First-principles data

compound	case	method	remark	effective number of nearest neighbors around Nb	Δr_max(Nb) from the ideal site [angstrom]	Δr_max(O) from the ideal site [angstrom]
perovskite compound KNbO3	(110) film, -2% biaxial strain, Amm2	r²SCAN+rVV10	not checked against measurements	5.5	0.18	0.02